Simulation summary

monoclinic Cd1 S3 Se1 Zn3 (space group Cm), neutral interstitial S, cell size N_atoms = 32 | r²SCANh+D4 | theoretical widest DOS gap near the Fermi level E_F: 2.404 eV | theoretical energy gap between occupied and unoccupied states: 2.404 eV
Zr2AlN MAX phase, (10-10) surface, d_slab = 14.0 Å | DFT (PBEsol) | surface energy per unit area: 2.42 J m⁻²